Computed values

| Crystal | Symmetry | System | Functional | Remark | Result |
|---|---|---|---|---|---|
| cubic barium metatitanate | - | +1% isotropic strain within the (001) plane | PBEsol+U | - | energy relative to the unstrained cell 2.508 meV/atom; mean in-plane stress, positive in tension 3.308 GPa |
| Sc2Fe2N3Cl3 | P-6m2 | - | r²SCAN | not the ground state | density of states within about 0.2 eV of the Fermi level 0.227 states/eV per atom; spin polarisation near the Fermi level -58.44 %; largest spin moment on one atom 3.623 μB |
| tetragonal CdPtS₂ | P4/mmm | - | PBEsol | - | elastic Debye temperature 272.8 K |
| cubic titanium orthosilicate (TiSiO₄) | F-43m | - | PBEsol | - | lowest optical phonon at the zone centre (negative if imaginary) 18.76 cm⁻¹; mean electronic relative permittivity 2.597; long-wavelength refractive index (mean over directions) 1.612; birefringence (extraordinary less ordinary index) 0.000 |